DFT results

TiSi [Pnma], randomly placed Si vacancies, 3.1 per 100 lattice sites, or 6% of the Si sites, begun with parallel moments, atoms at rest, averaged over directions
functional: PBEsol + Kubo-Greenwood
remark: may be somewhat high, as the method gives the perfect crystal a resistivity too; the host has few or slow carriers, so it may be off severalfold; relaxed without spin
spin-up residual resistivity (spin parallel to the initial moments): 280 micro-ohm cm
residual electrical resistivity of the down-spin subband alone (initial moments taken as spin up): 280 micro-ohm cm